Simulation summary

tetragonal SnCo$_2$Ni$_5$ [#139] / MACE-MPA-0 (machine-learned potential) / elastic stiffness c44 100.6 GPa / Poisson's ratio from the Hill-averaged bulk and shear moduli 0.300
monoclinic RuNiGe$_2$ [#11] / HISS+SOC / DOS near E$_F$ (about ±0.2 eV) 0.246 states/eV per atom
Pt4CoAl5 [P4/mmm], +1.5% shear strain between [001] and [100] / v2-sregTM / DOS near E$_F$ (about ±0.2 eV) 0.337 states/eV per atom / spin polarisation of the electronic states near the Fermi level 7.14 % / largest local magnetic moment (spin contribution) 0.872 Bohr magnetons
orthorhombic Ni$_5$B$_2$ [#65], FM ordering / RPA@PBEsol (remark: doubtful: it includes the strain energy of another functional's geometry) / E$_{form}$ -0.03 eV/atom
monoclinic Be$_2$Pb$_3$S$_5$ [#12] / N12 / hole effective mass (harmonic mean over directions) 2.804 m_e
trigonal CrMgRbCsH$_6$ [#156], FM ordering / hybrid DFT (HSE06) / calculated band gap 2.07 eV
rhombohedral Sn$_6$CuPt [#148], lattice parameters set to PtAgSn$_6$ values / PET-OMAD-S (machine-learned potential) / isotropic shear modulus μ (Hill approximation) 7.42 GPa / polycrystalline Young's modulus (Hill) 21.23 GPa / elastic stiffness c11 67.66 GPa / elastic stiffness c12 40.43 GPa / elastic stiffness c13 47.71 GPa / elastic stiffness c33 53.43 GPa
C2H5Cl [P21/c], at 2 GPa / HSE06+D3(BJ) (remark: without LO-TO splitting) / ω$_{max}$(Γ) 3213 cm⁻¹